{"formula": "low-density amorphous structure of InGaZnO4 at 5.53 grams per cubic centimetre", "case": "Zn atom (bonded to 4 O at 1.97 to 2.02 Å), melt-quench model no. 7, without defects", "xc": "HSE06 on r2SCAN geometries", "remark": "such values missed their lab check; a learned potential made the glass", "⁶⁷Zn NMR quadrupolar coupling parameter C_Q [MHz]": 9.7}
{"formula": "amorphous indium zinc oxide with an atomic In:Zn ratio of 1:5", "case": "Zn atom (bonded to 3 O; to 4 O without the defect; 3.56 Å from the defect) at an O vacancy holding one H (charge -1; as H on metal; the missing O was bonded to 4 Zn; nearest metals Zn at 1.8 Å, Zn at 1.9 Å, Zn at 2.1 Å, Zn at 2.7 Å and Zn at 3.1 Å)", "xc": "LAK on r2SCAN geometries", "remark": "such values missed their lab check; a learned potential made the glass; it may ionize in a larger cell; metals trap two of the electrons, and in HSE06 such forms are almost never as stable as charge +1", "⁶⁷Zn NMR quadrupolar coupling parameter C_Q [MHz]": 44.4}
{"formula": "amorphous InGaZnO_x (In/Ga/Zn molar ratio 1/3/6)", "case": "Zn atom (bonded to 4 O; 3.79 Å from the defect) at interstitial H (charge -1; as a hydroxyl; nearest metals Zn at 2.3 Å, Zn at 2.4 Å, Ga at 2.4 Å, Zn at 2.7 Å and Zn at 2.9 Å)", "xc": "r2SCAN", "remark": "such values missed their lab check; a learned potential made the glass; metals trap two of the electrons, and in HSE06 such forms are almost never as stable as charge +1", "⁶⁷Zn NMR quadrupolar coupling parameter C_Q [MHz]": 23.6, "ηQ": 0.16}
{"formula": "amorphous In-Ga-Zn oxide (In:Ga:Zn = 2:2:1)", "case": "Zn atom (bonded to 5 O; 3.58 Å from the defect) at interstitial H (charge -1; as a hydroxyl; nearest metals Zn at 2.5 Å, In at 2.6 Å, In at 2.6 Å, Zn at 2.9 Å and Ga at 3.0 Å)", "xc": "HSE06 on r2SCAN geometries", "remark": "such values missed their lab check; a learned potential made the glass; metals trap two of the electrons, and in HSE06 such forms are almost never as stable as charge +1; includes a lasting rearrangement of the glass; the sign means little, as η is near 1", "⁶⁷Zn NMR quadrupolar coupling parameter C_Q [MHz]": -20.3}
{"formula": "amorphous InGaZnO_x (In/Ga/Zn molar ratio 2/1/1)", "case": "Zn atom (bonded to 4 O; 2.56 Å from the defect) at interstitial H (charge -1; as a hydroxyl; nearest metals Ga at 2.3 Å, Ga at 2.4 Å, Zn at 2.6 Å, Zn at 2.6 Å and Zn at 2.6 Å)", "xc": "HSE06 on r2SCAN geometries", "remark": "such values missed their lab check; a learned potential made the glass; it may ionize in a larger cell; metals trap two of the electrons, and in HSE06 such forms are almost never as stable as charge +1; the sign means little, as η is near 1", "⁶⁷Zn NMR quadrupolar coupling parameter C_Q [MHz]": 17.7}
{"formula": "amorphous In-Zn oxide (In:Zn = 1:2)", "case": "Zn atom (bonded to 4 O; to 5 O without the defect; 2.41 Å from the defect) at an O vacancy (charge +2; the missing O was bonded to 3 In and 2 Zn; nearest metals Zn at 2.2 Å, In at 2.4 Å, In at 2.4 Å, Zn at 2.4 Å and In at 2.6 Å)", "xc": "HSE06 on r2SCAN geometries", "remark": "such values missed their lab check; a learned potential made the glass", "⁶⁷Zn NMR quadrupolar coupling parameter C_Q [MHz]": 20.5}
{"formula": "amorphous InGaZnO_x (In/Ga/Zn molar ratio 1/1/4)", "case": "Zn atom (bonded to 4 O; 3.91 Å from the defect) at an O vacancy holding one H (charge +1; as H on metal; the missing O was bonded to 4 Zn; nearest metals Zn at 1.9 Å, Zn at 2.1 Å, Zn at 2.4 Å, Zn at 2.8 Å and Zn at 2.9 Å)", "xc": "r2SCAN", "remark": "such values missed their lab check; a learned potential made the glass", "⁶⁷Zn NMR quadrupolar coupling parameter C_Q [MHz]": -13.0, "ηQ": 0.86}
{"formula": "amorphous gallium zinc oxide with an atomic Ga:Zn ratio of 2:1", "case": "Zn atom (bonded to 3 O; to 4 O without the defect; 1.53 Å from the defect) at an O vacancy holding one H (charge -1; as H on metal; the missing O was bonded to 2 Ga and 1 Zn; nearest metals Ga at 1.4 Å, Zn at 1.5 Å, Ga at 2.1 Å, Zn at 3.1 Å and Ga at 3.3 Å)", "xc": "HSE06 on r2SCAN geometries", "remark": "such values missed their lab check; a learned potential made the glass; metals trap two of the electrons, and in HSE06 such forms are almost never as stable as charge +1", "⁶⁷Zn NMR quadrupolar coupling parameter C_Q [MHz]": 16.2}
{"formula": "amorphous indium zinc oxide with an atomic In:Zn ratio of 1:1", "case": "Zn atom (bonded to 4 O; 3.29 Å from the defect) at interstitial H (charge -1; as a hydroxyl; nearest metals In at 2.3 Å, In at 2.7 Å, Zn at 2.8 Å, In at 2.8 Å and Zn at 3.0 Å)", "xc": "LAK on r2SCAN geometries", "remark": "such values missed their lab check; a learned potential made the glass; it may ionize in a larger cell; metals trap two of the electrons, and in HSE06 such forms are almost never as stable as charge +1; includes a lasting rearrangement of the glass", "⁶⁷Zn NMR quadrupolar coupling parameter C_Q [MHz]": 16.6}
{"formula": "amorphous In-Ga-Zn oxide (In:Ga:Zn = 2:1:3)", "case": "Zn atom (bonded to 4 O at 1.90 to 2.08 Å) (the lower in coupling of 2 such), defect-free, quenched sample 1", "xc": "r2SCAN with semicore states", "remark": "such values missed their lab check; a learned potential made the glass; the sign means little, as η is near 1", "⁶⁷Zn NMR quadrupolar coupling parameter C_Q [MHz]": 18.4}
{"formula": "amorphous gallium zinc oxide with an atomic Ga:Zn ratio of 1:5", "case": "Zn atom (bonded to 4 O; 2.39 Å from the defect) at interstitial H (charge +1; as a hydroxyl; nearest metals Zn at 2.4 Å, Zn at 2.6 Å, Zn at 2.6 Å, Zn at 3.0 Å and Ga at 3.0 Å)", "xc": "r2SCAN", "remark": "such values missed their lab check; a learned potential made the glass", "⁶⁷Zn NMR quadrupolar coupling parameter C_Q [MHz]": -12.0, "ηQ": 0.23}
{"formula": "amorphous In-Ga-Zn oxide (In:Ga:Zn = 1:3:2)", "case": "Zn atom (bonded to 5 O at 1.94 to 2.25 Å), defect-free, quenched sample 1", "xc": "r2SCAN with semicore states", "remark": "such values missed their lab check; a learned potential made the glass", "⁶⁷Zn NMR quadrupolar coupling parameter C_Q [MHz]": -20.0}
{"formula": "amorphous InGaZnO_x (In/Ga/Zn molar ratio 2/1/2)", "case": "Zn atom (bonded to 4 O; 2.72 Å from the defect) at an O vacancy (charge +2; the missing O was bonded to 2 In and 2 Zn; nearest metals In at 2.4 Å, Zn at 2.7 Å, In at 2.8 Å, Zn at 3.2 Å and In at 3.6 Å)", "xc": "HSE06 on r2SCAN geometries", "remark": "such values missed their lab check; a learned potential made the glass; includes a lasting rearrangement of the glass", "⁶⁷Zn NMR quadrupolar coupling parameter C_Q [MHz]": -35.2}
{"formula": "amorphous InGaZnO_x (In/Ga/Zn molar ratio 3/1/1)", "case": "Zn atom (bonded to 5 O; 2.21 Å from the defect) at an O vacancy (charge +2; the missing O was bonded to 2 In and 2 Zn; nearest metals Zn at 2.2 Å, In at 2.4 Å, In at 2.5 Å, Zn at 2.7 Å and Ga at 3.4 Å)", "xc": "HSE06 on r2SCAN geometries", "remark": "such values missed their lab check; a learned potential made the glass", "⁶⁷Zn NMR quadrupolar coupling parameter C_Q [MHz]": 24.4}
{"formula": "amorphous In-Ga-Zn oxide (In:Ga:Zn = 4:2:3)", "case": "Zn atom (neighbours O at 1.85, 1.90 and 1.95 Å; nearest metal Zn at 3.03 Å; 2.69 Å from the defect) at an O vacancy (charge +2; the missing O was bonded to 2 In, 1 Ga and 1 Zn; nearest metals Ga at 2.1 Å, In at 2.4 Å, In at 2.5 Å, Zn at 2.7 Å and In at 3.0 Å)", "xc": "r2SCAN", "remark": "such values missed their lab check; a learned potential made the glass", "⁶⁷Zn NMR quadrupolar coupling parameter C_Q [MHz]": 54.3, "ηQ": 0.36}
{"formula": "amorphous InGaZnO_x (In/Ga/Zn molar ratio 5/1/3)", "case": "Zn atom (bonded to 4 O at 1.93 to 2.06 Å), melt-quench model no. 4, without defects", "xc": "r2SCAN with semicore states", "remark": "such values missed their lab check; a learned potential made the glass", "⁶⁷Zn NMR quadrupolar coupling parameter C_Q [MHz]": -24.2}